Computed values

gaseous ScF2⁺, singlet, cation of: scandium difluoride by ωB97X-D3(BJ) -> ZPVE 0.111 eV
RuSn2 (space group I4/mcm), r2SCAN structure by hybrid DFT (HSE06) -> a-axis ρ₀λ figure of merit in the constant-mean-free-path approximation 10.2 ×10⁻¹⁶ Ω m², c-axis ρ₀λ figure of merit in the constant-mean-free-path approximation 13.3 ×10⁻¹⁶ Ω m², ρλ product (constant mean free path, from the direction-averaged conductivity) 11.0 ×10⁻¹⁶ Ω m²
zircon-type HfSiO$_{4}$, $\mathrm{H_{i}}$, charge -1, atom: Hf with 8 O at 2.11 to 2.28 Å, 4.1 Å from the defect by PBEsol ΔSCF on r2SCAN geometries (remark: such values missed their lab check, which had only other elements; the frozen core may make Hf's shifts 10 to 20% too large) -> Hf 4f core-level binding energy shift from the defect-free crystal -0.53 eV
ZnO (P63mc) with Be on 6.25% of the Zn sites (2.6×10²¹ cm⁻³), periodic array of neutral dopants, at the undoped r2SCAN lattice by DFT (r2SCAN) (remark: not checked against measurements) -> average linear lattice expansion if the cell were free to relax -0.987 %, fractional change in the c lattice constant if the supercell were relaxed -0.935 %, strain normal to the c axis if the cell were allowed to relax -1.012 %, (Δa/a)/N$_{dopant}$ -3.73 Å³, calculated band gap change due to dopant-induced lattice strain alone 0.043 eV
loss of CH$_{2}$CCH$_{2}$* from Ir(CH$_{2}$CCH$_{2}$)* to leave Ir* on the Si-terminated (011) facet of IrSi (axes chosen so that b < a < c) by rev-vdW-DF2 (remark: this method puts whole depositions too far uphill) -> ΔE of reaction with adsorbates at infinite separation 0.58 eV
reaction Co(CH3CH(CH2)NC(CH3)NCH(CH3)CH3)(iPr-amd)* → Co(iPr-amd)* + CH3CH(CH2)NC(CH3)NCH(CH3)CH3* on Al/Co-terminated CoAl(110), iPr-amd: N,N'-diisopropylacetamidinate by harmonic transition-state theory on RPBE//rev-vdW-DF2 (remark: the program warned about an electronic state) -> decadic logarithm of the forward rate coefficient in s⁻¹ at 200 °C 0.2, decadic logarithm of the forward rate coefficient in s⁻¹ at 300 °C 2.4, decadic logarithm of the forward rate coefficient in s⁻¹ at 400 °C 3.9, log10 of the site-normalized backward rate constant in s⁻¹ at unit coverages, 300 °C -7.2
gas-phase oxidative addition MoCp(CO)(NO) + CH3OH → MoH(CH3O)Cp(CO)(NO) by ωB97X-D3(BJ) -> Hirshfeld partial charge on Mo in the reaction product 0.51 e
amorphous InGaZnO$_{4}$ with a low mass density of 4.75 g cm⁻³, Zn atom (bonded to 3 O; to 4 O without the defect; 2.31 Å from the defect) at an O vacancy holding one H (charge -1; as H on metal; the missing O was bonded to 1 In and 3 Zn; nearest metals Zn at 1.7 Å, In at 2.0 Å, Zn at 2.3 Å, Zn at 3.1 Å and Zn at 3.2 Å) by DFT (r2SCAN) (remark: such values missed their lab check; a learned potential made the glass; it may ionize in a larger cell; metals trap two of the electrons, and in HSE06 such forms are almost never as stable as charge +1; the sign means little, as η is near 1) -> ⁶⁷Zn NQCC (C_Q) -41.3 MHz, η$_{Q}$ 0.97
amorphous multicomponent oxide with In, Ga and Zn cations in a mole ratio of 1:4:1, H atom (neighbours Zn at 1.58 Å (which has 4 O), Ga at 1.79 Å (4 O); nearest O at 2.38 and 2.43 Å) at interstitial H (charge -1; as H on metal; nearest metals Zn at 1.6 Å, Ga at 1.8 Å, Ga at 2.7 Å, Ga at 3.4 Å and Ga at 3.4 Å) by LAK on r2SCAN geometries (remark: such values missed their lab check, which had only other elements; a learned potential made the glass; usually not the lowest form at this charge) -> electric quadrupole coupling constant C_Q of the ²H nucleus 0.071 MHz, η$_{Q}$ 0.36
bare (10$\bar{1}$0) surface of wurtzite ZnO, reaction ZnCl2(CO)* + 2 H* (on O) → Zn vacancy holding 2 H + ZnCl2(CO)(g) at a top Zn atom (originally bonded to 3 O), 1.34 nm² cell by rev-vdW-DF2//r2SCAN+rVV10 (remark: not checked against measurements; a state may be metastable) -> E$_{des}$ of the etch product 2.66 eV
Ir (space group Fm$\bar{3}$m, no. 225), suspended (110)-oriented film, 0.27 nm in thickness,, 2 atomic layers by PBEsol on rescaled r2SCAN geometries (remark: this method missed its lab check on elements' work functions) -> workfunction ϕ 5.31 eV
dissociative ionization of gaseous RuBr$_{2}$(CO) by electron impact to give RuBr$_{2}$ + CO⁺ + 2 e⁻ by r2SCAN-D4//ωB97X-D3(BJ) (remark: not checked against measurements) -> 0 K thermochemical threshold energy 15.63 eV
W(110) (clean surface), C atom (in CO; bonded to O, and to 3 W of the surface) of the adsorbed product of the step W(CO)6 → W(CO)5* + CO*, coverage 0.88 per nm² by r2SCAN+rVV10 (remark: the product may have lower forms) -> length of the C–O bond 1.27 Å, d$_{min}$(C_ads–W_surf) 1.95 Å, max. C-W bond length (adsorbate-substrate) 2.39 Å, vertical distance above the highest heavy atom of the adsorbate-free surface 1.4 Å
gaseous SiMe3(StBu)⁺, doublet, cation of: (tert-butanethiolato)trimethylsilane by ωB97X-D3(BJ) -> ZPVE 6.429 eV
the gas-phase reaction TiCp2Me2 + NH3 → TiCp2Me(NH2) + CH4 by PBE0-D3(BJ) (remark: not checked against measurements) -> reaction enthalpy ΔH$_{r}$ at T = 298 K -95.4 kJ/mol, entropy of reaction, ΔS$_{rxn}$ (T = 298 K, P = 1 bar) -19 J/(mol K)
an O vacancy near the interface of amorphous Al2O3 on bixbyite In2O3(001), 0.1 Å into the bixbyite In2O3 from interface 2, total charge 0, reaction: the O vacancy + H2 → 2 H on its cations by RPBE (remark: one path at one site in one model; may include a change elsewhere in the stack; not checked against measurements) -> reaction energy (negative = exothermic) -0.72 eV